Simulation summary

Formula	Space group	System	Method	Remark	Result
wurtzite gallium mononitride	P6_3mc, hexagonal	nearest-neighbor Zn(Ga)–Sn(Ga) pair, in its lowest form at each charge	HSE06	not checked against measurements	change in formation energy at a hydrostatic volume change of -1.5% (charge 0) 151 meV; change in formation energy at a hydrostatic volume change of +1.5% (charge 0) -147 meV; change in formation energy at -2% biaxial strain in the (001) plane (charge 0) 313 meV; change in formation energy at +2% biaxial strain in the (001) plane (charge 0) -310 meV; change in formation energy at -1% strain under uniaxial stress along [100] in the most favourable orientation (charge 0) 52 meV; change in formation energy at +1% strain under uniaxial stress along [100] in the most favourable orientation (charge 0) -55 meV
4H-carborundum	-	nearest-neighbor V(Si)–Mg(Si) pair, in its lowest form at each charge	HSE06	the spin is unsure; not checked against measurements	change in formation energy at a hydrostatic volume change of -1.5% (charge +1, Fermi level at the valence band top) 190 meV; change in formation energy at a hydrostatic volume change of +1.5% (charge +1, Fermi level at the valence band top) -209 meV; change in formation energy at -2% biaxial strain in the (001) plane (charge +1, Fermi level at the valence band top) 253 meV; change in formation energy at +2% biaxial strain in the (001) plane (charge +1, Fermi level at the valence band top) -391 meV; change in formation energy at -1% strain under uniaxial stress along [100] in the most favourable orientation (charge +1, Fermi level at the valence band top) 19 meV; change in formation energy at +1% strain under uniaxial stress along [100] in the most favourable orientation (charge +1, Fermi level at the valence band top) -115 meV